r2SCAN+rVV10 run on K4P3 (space group Cmcm) finished: ε″ (interband, 3 eV) = 4.9, ε″ (interband, 5 eV) = 4.7